Task: estimate the HSE06 on r2SCAN geometries result for an O atom (bonded to 1 In and 2 Zn; 2.84 Å from the defect) at an O vacancy holding one H (charge +1; as H on metal; the missing O was bonded to 2 In, 1 Ga and 1 Zn; nearest metals In at 2.0 Å, Zn at 2.1 Å, In at 2.4 Å, Ga at 3.0 Å and Ga at 3.3 Å) in amorphous 1:3:2 indium-gallium-zinc oxide (remark: such values missed their lab check; a learned potential made the glass).
Answer: oxygen-17 quadrupolar coupling C_Q 3.87 MHz